Simulation summary

orthorhombic perovskite-structured SrHfO3(001) with a Rh(001) overlayer was studied in r2SCAN+rVV10 (remark: this method failed a lab check: a work of adhesion's change between two substrates), where its separation work equals 1.75 J m⁻², its metal–substrate work of adhesion Wa (not exceeding 2σ_metal) equals 1.75 J m⁻² and its angle of contact equals 116 deg. the Sc2C(10-10) (P-3m1)/CaO(100) (Fm-3m) interface, coincidence cell 2 was studied in r2SCAN+rVV10, where its minimum interfacial distance equals 2.06 Å and its interface dipole Δ equals 2.03 eV. Within r2SCAN+rVV10, the Ti(0001) (P63/mmc)/InGaSb2(100) (P-4m2) [zincblende (110)] interface (remark: this method failed a lab check: work of separation) is found to have an ideal work of separation (W_sep) of 2.47 J m⁻². the Al0.8125Ga0.1875As0.3125P0.6875–ZnS1−xSex (x = 0.75) heterointerface, strained to GaAs0.6875P0.3125 (110) was studied in HSE06 + SOC (remark: this method failed a lab check: barrier for electrons), where its electron barrier from Al0.8125Ga0.1875As0.3125P0.6875 into ZnS0.25Se0.75 equals -0.0336 eV. the Ti5Si3/Si(111) metal-semiconductor junction was studied in r2SCAN meta-GGA, where its energy per unit interface area equals 1.16 J m⁻². Ti2Ni8IrPtAl4 [P4/mmm] was studied in GGA-PBEsol, where its rigidity modulus equals 93 GPa and its Young's modulus equals 242 GPa. Within r2SCAN meta-GGA, L12 Pt3In [Pm-3m] is found to have a calculated electronic band gap of 0.00 eV. Measurements on Pt3In (Pm-3m) find a band gap of 0 eV (Cu3Au type, a metal, no gap). Within r2SCAN meta-GGA, Ba3SrPb2Ti2O12 [R-3] is found to have a formation energy from the elements of -2.65 eV/atom. Within r2SCAN+rVV10, Fm-3m Pt(111) on P-3m1 MgBr2(0001) (remark: this method failed a lab check: work of separation) is found to have an ideal work of separation (W_sep) of 0.424 J m⁻². Hf2AlN [R-3m] was studied in r2SCAN meta-GGA (remark: the crystal is unstable), where its exothermicity of the reaction with Mg(s) equals 0.01 eV per Mg atom. Within r2SCAN+rVV10 with HSE06 band edges, a film of MgF2(110) (P42/mnm) on Ta2O5(100) (C2/c) is found to have a hole barrier from MgF2 into Ta2O5 of -2.25 eV and an electron barrier from Ta2O5 into MgF2 of 2.69 eV. Within r2SCAN meta-GGA, an AgTa/a-ZrO2 stack (remark: a learned potential made the glass) is found to have a workfunction of the detached gate metal of 3.94 eV and a rigid work of separation of 1.10 J m⁻². the a-HfMgO3–4H-SiC interface was studied in r2SCAN meta-GGA (remark: a learned potential made the glass), where its gate dielectric density equals 6.86 g cm⁻³ and its high-frequency dielectric constant of the insulator equals 3.62. Within r2SCAN+rVV10, Sr-terminated orthorhombic perovskite-structured SrHfO3(101) with an Au(001) overlayer is found to have a metal–substrate distance of 2.61 Å. the MgF2(100) (P42/mnm)/TlCl(110) (Pm-3m) interface, coincidence cell 2 was studied in r2SCAN+rVV10, where its ideal work of separation (W_sep) equals 0.343 J m⁻², its minimum interfacial distance equals 2.59 Å and its interface dipole Δ equals 1.02 eV. Within r2SCAN meta-GGA, VGe2 on Si(001) is found to have an energy per unit interface area of 1.09 J m⁻². Within r2SCAN meta-GGA, ZrNb3V8B8C4 [Cmmm] is found to have a rigidity modulus of 191 GPa and a Young's modulus of 468 GPa. Within r2SCAN+rVV10, the Ag(100) (Fm-3m)/Cu2CdGeTe4(001) (I-42m) interface is found to have a minimum interfacial distance of 2.64 Å and an interface dipole Δ of -0.159 eV. Hf4Ta2AlC5 [P-62m] was studied in r2SCAN meta-GGA, where its formation energy from the elements equals -0.93 eV/atom. a film of CaF2(110) (Fm-3m) on Sr2Ta2O7(010) (Cmcm) was studied in r2SCAN+rVV10 with HSE06 band edges, where its hole barrier from CaF2 into Sr2Ta2O7 equals -2.27 eV and its electron barrier from Sr2Ta2O7 into CaF2 equals 2.87 eV. a film of Ba2ZnSb2(110) (Ibam) on MgF2(110) (P42/mnm) was studied in r2SCAN+rVV10 with HSE06 band edges, where its hole barrier from Ba2ZnSb2 into MgF2 equals 7.80 eV and its electron barrier from MgF2 into Ba2ZnSb2 equals -1.22 eV. Within r2SCAN+rVV10, the Bi2O3(010) (P21/c)/GdTaO4(001) (P2/c) interface, coincidence cell 2 is found to have an ideal work of separation (W_sep) of 0.730 J m⁻², a minimum interfacial distance of 2.08 Å and an interface dipole Δ of -1.10 eV. CrB-type yttrium monosilicide [Cmcm] was studied in r2SCAN meta-GGA, where its formation energy from the elements equals -0.90 eV/atom. In experiments on it, the formation enthalpy is -135 kJ/mol (298 K). the KTaO3–CaxPb1−xSnO3 (x = 0.5) heterointerface, strained to KTaO3 (001) was studied in a dielectric-dependent hybrid + SOC, where its hole barrier from KTaO3 into Ca0.5Pb0.5SnO3 equals -0.776 eV, its calculated Eg(KTaO3) equals 3.77 eV and its calculated Eg(Ca0.5Pb0.5SnO3) equals 3.39 eV. Within r2SCAN+rVV10 with HSE06 band edges, a film of K(100) (Im-3m) on LiF(100) (Fm-3m) (remark: this method failed a lab check: a barrier's change between two metals on one substrate) is found to have an n-type Schottky barrier of 3.91 eV and a p-type Schottky barrier of 7.94 eV. Within r2SCAN+rVV10, the TmAu(100) (Pm-3m)/ZnSnO3(11-20) (R3c) interface (remark: this method failed a lab check: work of separation) is found to have an ideal work of separation (W_sep) of 4.62 J m⁻². Within r2SCAN meta-GGA, Ni3Be2Zn2 [I4/mmm] is found to have a bulk modulus B0 of 158 GPa. Within r2SCAN+rVV10, a bilayer of ZrS3 is found to have an interfacial normal stiffness of 62.6 GPa/nm, a shear stiffness of 18.4 GPa/nm and a vertical distance between the layers' facing surface atoms of 3.03 Å. Fm-3m CaTe(100) on P63/m PrBr3(11-20) was studied in r2SCAN+rVV10 with HSE06 band edges (remark: 4f levels left out), where its hole barrier from CaTe into PrBr3 equals 2.79 eV and its electron barrier from PrBr3 into CaTe equals 0.502 eV. ordered Hf0.5Ti0.5C [R-3m] was studied in r2SCAN meta-GGA, where its volume per atom equals 11.3 Å3/atom. P63mc CdS(10-10) on P21/c HfO2(11-1) was studied in r2SCAN+rVV10 with HSE06 band edges, where its hole barrier from CdS into HfO2 equals 1.89 eV and its electron barrier from HfO2 into CdS equals -1.59 eV. a film of CdCl2(0001) (R-3m) on TeO3(0001) (R-3c), coincidence cell 2 was studied in r2SCAN+rVV10 with HSE06 band edges, where its hole barrier from CdCl2 into TeO3 equals 2.04 eV and its electron barrier from TeO3 into CdCl2 equals 3.76 eV.